DFT results

zirconium tin carbide MAX phase (P6₃/mmc, No. 194) by r²SCAN => phonon energy at which the cumulative resistivity at 77 K reaches 50% of its total 12 meV
BaCuIn2Sn (I4mm) by PBEsol with spin–orbit coupling => phonon energy at which the cumulative resistivity at 77 K reaches 50% of its total 9.0 meV
ZnIn5S8 (F-43m) by r²SCAN => phonon energy at which the cumulative resistivity at 77 K reaches 50% of its total 7.1 meV
Ni₂AlSi (P6₃/mmc, No. 194) by r²SCAN => phonon energy at which the cumulative resistivity at 77 K reaches 50% of its total 21 meV
HoAu2 (I4/mmm) by r²SCAN => phonon energy at which the cumulative resistivity at 77 K reaches 50% of its total 8.5 meV
Bi₂SbTe (R3̄m, No. 166) by PBEsol with spin–orbit coupling => phonon energy at which the cumulative resistivity at 77 K reaches 50% of its total 8.6 meV
LaNi2Si2 (I4/mmm) by r²SCAN => phonon energy at which the cumulative resistivity at 77 K reaches 50% of its total 12 meV
ScPdSi (Pnma, No. 62) by r²SCAN => phonon energy at which the cumulative resistivity at 77 K reaches 50% of its total 12 meV